Sn2Ti6O in P-3m1, neutral tin self-interstitial, 27-atom cell, from the pure elements by MACE-MPA-0 (machine-learned potential) → formation enthalpy 5.11 eV
Mo2WSi6(001) surface in Fmmm, 6.8 Å film by HSE06 → theoretical energy gap 0.00 eV
La4Mg4N4S3O in Cm by MACE-MPA-0 (machine-learned potential) (remark: doubtful: the cell and its end members may not have kept one structure) → alloy formation enthalpy from the Pmc21 parent compounds MgLaNO and MgLaNS 65.60 meV/atom
Cu6BaAs2 in P4/mmm by SCAN → density of states within about 0.4 eV of the Fermi energy 0.289 states/eV per atom
ilmenite-type nickel titanate, potassium on the titanium site, 1 in 8 by r2SCAN-L (remark: not the ground state) → total spin magnetic moment of the cell 13 μ_B, maximum local spin moment 1.579 μ_B
MoV2Ge2 in P4/mbm by r2SCAN → compression modulus 192 GPa
Au2AgZn in R-3m, (11-20) surface, 4.3 Å film by SevenNet-l3i5 (machine-learned potential) → surface energy per unit area 0.85 J/m²
IrSrGe3 in I4mm, neutral vacant germanium site (5-fold site), 25-atom cell by PBEsol → density of states within about 0.4 eV of the Fermi energy 0.406 states/eV per atom